First-principles data

## Zn$_2$Pt$_5$Ge [Pbam]
r2SCAN results
states at the Fermi level: 0.16 per eV per atom